First-principles data

* MoFe4Ru (space group F-43m): r2SCAN meta-GGA volume 12.6 Å³/atom
* Ca2Rh4SnSb3 (space group P-4m2): r2SCAN meta-GGA volume 21.1 Å³/atom